DFT results

Task: estimate the r2SCAN+rVV10 result for Mo2V2O11 (C2, monoclinic).
Answer: bulk modulus 99 GPa

Task: estimate the HSE06 result for a neutral O vacancy in CeSc3In4(BO3)8 (R-3) (O-rich).
Answer: defect formation energy 5.2 eV